Calculated properties

WSi2 in I4/mmm, W vacancy
functional: r2SCAN + defect scattering theory
remark: not checked against measurements; only the initial slope, as a whole at.% may add far less
isotropic average of the dilute-limit defect resistivity per at.%: 68.8 μΩ cm per at.%
a-axis residual resistivity per atomic percent in the dilute limit: 86.7 μΩ cm per at.%
c-axis residual resistivity per atomic percent in the dilute limit: 33.1 μΩ cm per at.%

bare Co(0001), band of the skeletal bend at S bonded to C and three Co (mixed with the Co-S stretch of S bonded to C and three Co; skeletal bend at Co bonded to 9 Co and S; one mode per cell) at the reacting site after the step EtSH → SEt* + H* (EtSH dissociates at a bond to H), 0.8 nm² cell
functional: r2SCAN+rVV10
remark: such values missed their lab check in r2SCAN+rVV10; the product may have lower forms
harmonic frequency ω: 379 cm⁻¹
harmonic wavenumber after deuteration (H → D): 355 cm⁻¹

OH-terminated amorphous TiO2 (4.1 OH nm⁻²), bis(ethylcyclopentadienyl)ruthenium adsorbed on a full inhibitor layer of acetylacetone (enol) (bound by Hacac + OH* → C5H7O2* + H2O; 2.0 per nm²), less one molecule per cell,, 1.46 nm² cell, gas at 10 Pa
functional: transition-state theory on ωB97M-V//r2SCAN+rVV10
remark: not checked against measurements; one patch of a glass that a learned potential made; with estimated vibrations
common logarithm of the fraction of sites occupied by the intact molecule at equilibrium at 250 °C, disregarding reactions: -4.7

alpha-quartz SiO2 in P3221, Mg on Si's site next to S on O's site, charge +2, atom: Mg with 4 O at 1.88 to 2.10 Å and 1 Si at 2.62 Å, part of the defect
functional: PBEsol ΔSCF on r2SCAN geometries
remark: such values missed their lab check, which had only other elements; the frozen core may make Mg's shifts 10 to 20% too large
Mg 2p core-level binding energy shift relative to substitutional Mg on the Si site in charge state -2: 6.99 eV

H-covered diamond(001)-2×1, reaction H* + H* → H2(g) (recombinative desorption) at the two atoms of one dimer (C-H and C-H), 1.01 nm² cell
functional: ωB97M-V//r2SCAN+rVV10 with a CCSD(T) cluster correction
remark: not checked against measurements
ΔE to the non-interacting products (reaction energy): 3.75 eV
ΔE_r to the adsorbed product state, prior to desorption: 3.68 eV
energy of desorption of the gaseous product: 0.07 eV

amorphous phase of In-Ga-Zn-O with 2:1:1 cation stoichiometry, Ga atom (with a share of the trapped electrons; neighbours O at 1.82, 1.83 and 1.91 Å; nearest metal Ga at 2.48 Å; 3.33 Å from the defect) at an O vacancy holding one H (charge -1; as H on metal; the missing O was bonded to 1 In, 1 Ga and 1 Zn; nearest metals Zn at 1.9 Å, In at 2.2 Å, Ga at 2.4 Å, Ga at 3.0 Å and Ga at 3.4 Å)
functional: HSE06 ΔSCF on r2SCAN geometries
remark: not checked against measurements; a learned potential made the glass; metals trap two of the electrons, and in HSE06 such forms are almost never as stable as charge +1; includes a lasting rearrangement of the glass; without the cell's charged background, about 0.2 eV higher per unit of positive charge
ΔBE(Ga 2p) relative to the Ga mean in the defect-free film: -0.64 eV

gaseous SiH(OEt)2, name: diethoxohydridosilicon
functional: ωB97M-V//ωB97X-D3(BJ)
weight of Si-centered 3p orbitals in the relaxed anion's excess-electron orbital: 54 %
weight of Si-centered 3s orbitals in the relaxed anion's excess-electron orbital: 23 %
weight of O-centered 2p orbitals in the relaxed anion's excess-electron orbital: 9 %
weight of H-centered 1s orbitals in the relaxed anion's excess-electron orbital: 9 %
r_rms (added-electron orbital, anion at its optimized geometry): 1.8 Å

the gas-phase dissociative electron attachment e⁻ + GaClI2 → GaClI + I⁻
functional: r2SCAN-D4//ωB97X-D3(BJ)
remark: not checked against measurements
0 K thermochemical limit for the reaction: -0.21 eV

CaF2-type CoSi2, Co_{Si} center
functional: DFT-PBEsol
remark: not checked against measurements
one third of the trace of the isotropic elastic dipole tensor, Tr(P)/3 (positive if the defect expands the lattice): -1.0 eV

monoclinic HfO2, Te_{O} center, on the O site with 4 Hf neighbours at a mean 2.20 Å, net spin 0 μB at charge +4 and 1 μB at charge +3
functional: DD-r2SCAN
remark: it has rearranged away from the named sites; one charge is never the lowest (negative U); an unsure charge correction
total mass-weighted distortion ΔQ (+4/+3): 3.87 amu^½ Å
ΔR_max between charge states +4 and +3: 0.26 Å

AsB in F-43m, in tension along [111], other stresses relaxed
functional: RPBE
remark: the same calculation in r2SCAN missed its lab check
tensile σ_ideal (first true-stress peak): 24.8 GPa

CF2 adsorbed on bare Al(111), coverage 0.91 per nm², intact
functional: vdW-DF2
remark: the same calculation in r2SCAN+rVV10 missed its lab check; at best metastable, as a reacted form is lower in r2SCAN+rVV10
adsorption energy, negative when adsorption is favourable: -1.60 eV